First-principles data

Q: What does r²SCAN+rVV10 give for an I atom (bonded to Hf, and to Si of the surface; one of 2 alike) of intact adsorbed HfI4 on unpassivated silicon (100) in the p(2×2) tilted-dimer structure (surface coverage 0.85 nm⁻²)?
A: The internuclear distance of the iodine-hafnium bond is 3.07 Å, the I–Si bond length to the surface is 2.57 Å and the height above the topmost non-hydrogen atom of the adsorbate-free surface is 2.0 Å.

Q: What does r²SCAN+rVV10 give for an I atom (in HfI3; bonded to Hf; accepting an H bond from O; one of 3 alike) of the adsorbed product of the step O-H* + HfI4 → O-HfI3* + HI on OH-terminated α-cristobalite SiO2(101) bearing 4.9 single Si–OH groups per square nanometer (surface coverage 0.61 nm⁻²) (remark: the product may have lower forms)?
A: The internuclear distance of the iodine-hafnium bond is 2.77 Å, the d(H···A) of the H-bond accepted from O is 2.60 Å and the height above the topmost non-hydrogen atom of the adsorbate-free surface is 1.7 Å.